First-principles data

Task: estimate the r2SCAN meta-GGA result for SrCu4Sn2 in I4/mcm, No. 140.
Answer: volume per atom 18.5 Å3/atom

Task: estimate the rev-vdW-DF2 result for PTeF3 in Pmn21 (at 8 GPa).
Answer: volume per atom 15.8 Å3/atom

Task: estimate the DFT (PBEsol) result for Cs2TlCl5 in I4mm, No. 107 (+0.75% uniaxial strain along [110]).
Answer: calculated electronic band gap 2.20 eV

Q: What does DFT (PBEsol) give for Mg6MnAs2 in P-62m (+1.5% uniaxial strain along [0001], other dimensions held)?
A: The magnetization M is 0.40 μB/atom.

Task: estimate the DFT-LDA result for SrAg2C2O6 in P-3, No. 147 (remark: doubtful).
Answer: orientationally averaged effective hole mass (harmonic average) 2.401 m_e

Task: estimate the PBEsol+DMFT result for MnCo2Ge in Fm-3m (+3% biaxial strain in the (001) plane, other dimensions held).
Answer: largest long-lived d-shell local moment in the paramagnetic state 3.473 μ_B and instantaneous d-shell moment (maximum over sites) 3.642 μ_B

Q: What does DFT (PBEsol) give for MnHgI2 in C2/m, No. 12?
A: The largest local magnetic moment (spin contribution) is 4.169 μ_B.

Task: estimate the HSE06 hybrid DFT result for PbSnGePAs in P1.
Answer: E_form 0.05 eV/atom